First-principles data

cubic nickel disilicide (NiSi2) (No. 225), fluorite-type structure, in tension along [111], other stresses relaxed by r2SCAN (remark: this method missed its lab check; in r2SCAN an instability sets in before the peak) -> ideal tensile strength (ITS, first local maximum in true stress) 26.9 GPa, theoretical strength as a fraction of the modulus of elasticity E 0.106